{"compound": "AgCuSc₂Se₄", "space_group": "I-42m", "method": "PBEsol", "cell volume per atom [Å^3/atom]": 24.9}
{"compound": "CuSiSbS", "space_group": "R3m", "method": "r²SCAN", "remark": "without LO-TO splitting", "top zone-centre optical mode [1/cm]": 541}